Task: estimate the r2SCAN with spin–orbit coupling result for C8H6BrCl3O (P-1).
Answer: valence-band spin splitting 0.00 meV, coefficient α of the SOC-induced valence-band spin splitting 0.00 eV Å, conduction band spin-splitting energy 0.00 meV and spin-splitting parameter α of the conduction band 0.00 eV Å

Q: What does r2SCAN with spin–orbit coupling give for CsPbAsBr$_{6}$ (P312)?
A: The valence-band spin splitting is 65 meV and the conduction band spin-splitting energy is 0.00 meV.

Task: estimate the r2SCAN with spin–orbit coupling result for C$_{9}$H$_{11}$N$_{3}$O$_{2}$ (P$\bar{1}$).
Answer: valence-band spin splitting 0.00 meV, coefficient α of the SOC-induced valence-band spin splitting 0.00 eV Å, conduction band spin-splitting energy 0.00 meV and spin-splitting parameter α of the conduction band 0.00 eV Å

Task: estimate the r2SCAN with spin–orbit coupling result for Cs$_{5}$NbS$_{4}$F$_{2}$ (Amm2).
Answer: valence-band spin splitting 0.00 meV and conduction band spin-splitting energy 1 meV